Computed values

formula  system  method  remark  result
Si–O bond-breaking reaction of HF with the titanium silicate cluster SiF3-OTi(OH)3 in water  extra explicit waters: 3, etchant: 1 M, mechanism: associative  ωB97M-V/SMD//B3LYP-D4  this method missed its lab check; the metal has fewer neighbors than in many solids, so may react far more easily than its film; the metal may hold too few waters; forms with a further bridge, which can be much lower, were left out  Gibbs free energy barrier at 25 °C (largest rise from the reactants or any preceding minimum) 46.6 kJ/mol; per-bond log10 TST rate (rate in s⁻¹) for 1 M etchant at T = 25 °C 4.6
the aqueous cleavage of the Cd-S bond of Cd(OH)(H2O)2-SH (a cluster model of CdS) by HCl  3 further explicit waters, etchant at 1 mol/L, its parts already together, a path on which the metal first binds the new group  LC-ωPBE-D3(BJ)/SMD//B3LYP-D4  this method missed its lab check; includes the metal's uptake of water; the metal may hold too few waters  relative Gibbs energy of the pre-reactive complex (25 °C, separated reactants as zero) -68.0 kJ/mol; Gibbs free energy of the first transition state (Cd-Cl bond formation) relative to the separated reactants at 25 °C -62.3 kJ/mol; Gibbs free energy change from the separated reactants to the bond-intact intermediate bearing a new non-water ligand on the metal center at 25 °C -85.4 kJ/mol; ΔG‡(TS2) with respect to the separated reactants for Cd–S bond scission at 25 °C -24.8 kJ/mol; ΔG(separated reactants → product complex) at 25 °C -29.9 kJ/mol